When HF on Ni/Si-terminated NiSi(111) is calculated with detailed balance with unit sticking on r2SCAN+rVV10//rev-vdW-DF2 (remark: the same calculation in rev-vdW-DF2 missed its lab check on binding energies), the log10 k<sub>des</sub> (s⁻¹) at 200 °C is 11.3, the log10 k<sub>des</sub> (s⁻¹) at 300 °C is 11.7 and the log10 k<sub>des</sub> (s⁻¹) at 400 °C is 11.9.
When 1,3-cyclohexadiene adsorbed on Ru(0001) (chd: 1,3-cyclohexadiene) is calculated with detailed balance with unit sticking on RPBE//rev-vdW-DF2 (remark: the same calculation in rev-vdW-DF2 missed its lab check on binding energies), the log10 k<sub>des</sub> (s⁻¹) at 200 °C is 10.3, the log10 k<sub>des</sub> (s⁻¹) at 300 °C is 11.6 and the log10 k<sub>des</sub> (s⁻¹) at 400 °C is 12.6.
When Br adatom on Si-terminated tetragonal MoSi<sub>2</sub>(112) is calculated with detailed balance with unit sticking on optB88-vdW//rev-vdW-DF2 (remark: the same calculation in rev-vdW-DF2 missed its lab check on binding energies), the log10 k<sub>des</sub> (s⁻¹) at 200 °C is -20.3, the log10 k<sub>des</sub> (s⁻¹) at 300 °C is -14.4 and the log10 k<sub>des</sub> (s⁻¹) at 400 °C is -10.2.
When RhI3 adsorbed on Al/Rh-terminated RhAl(110) is calculated with detailed balance with unit sticking on optB88-vdW//rev-vdW-DF2 (remark: the same calculation in rev-vdW-DF2 missed its lab check on binding energies; some starts fell apart, so it may be short-lived), the log10 k<sub>des</sub> (s⁻¹) at 200 °C is -45.4, the log10 k<sub>des</sub> (s⁻¹) at 300 °C is -34.4 and the log10 k<sub>des</sub> (s⁻¹) at 400 °C is -26.7.
We ran detailed balance with unit sticking on r2SCAN+rVV10//rev-vdW-DF2 on Ti(CH3CH(CH3)O)4 adsorbed on Si-terminated C54-TiSi2(111) (remark: the same calculation in rev-vdW-DF2 missed its lab check on binding energies) and found that its log10 k<sub>des</sub> (s⁻¹) at 200 °C is 0.8, its log10 k<sub>des</sub> (s⁻¹) at 300 °C is 4.3 and its log10 k<sub>des</sub> (s⁻¹) at 400 °C is 6.8.
When BCl<sub>3</sub> on Ir(111) is calculated with detailed balance with unit sticking on r2SCAN+rVV10//rev-vdW-DF2 (remark: the same calculation in rev-vdW-DF2 missed its lab check on binding energies), the log10 k<sub>des</sub> (s⁻¹) at 200 °C is 0.4, the log10 k<sub>des</sub> (s⁻¹) at 300 °C is 3.2 and the log10 k<sub>des</sub> (s⁻¹) at 400 °C is 5.1.
We ran detailed balance with unit sticking on RPBE//rev-vdW-DF2 on WO<sub>2</sub>I<sub>2</sub> on W(110) (remark: the same calculation in rev-vdW-DF2 missed its lab check on binding energies; some starts fell apart, so it may be short-lived) and found that its log10 k<sub>des</sub> (s⁻¹) at 200 °C is -17.9, its log10 k<sub>des</sub> (s⁻¹) at 300 °C is -11.6 and its log10 k<sub>des</sub> (s⁻¹) at 400 °C is -7.2.
When H<sub>2</sub>/IrSi(011), Si-terminated, axes b < a < c is calculated with detailed balance with unit sticking on optB88-vdW//rev-vdW-DF2 (remark: the same calculation in rev-vdW-DF2 missed its lab check on binding energies), the log10 k<sub>des</sub> (s⁻¹) at 200 °C is 11.7, the log10 k<sub>des</sub> (s⁻¹) at 300 °C is 11.6 and the log10 k<sub>des</sub> (s⁻¹) at 400 °C is 11.6.